Crystal; Symmetry; Functional; Mean atomic volume [Å3/atom]
V6Cr3MoAl2; I4mm; r2SCAN; 13.3